- CsKPb2F6 (Fm-3m): r²SCAN formation energy -2.64 eV atom⁻¹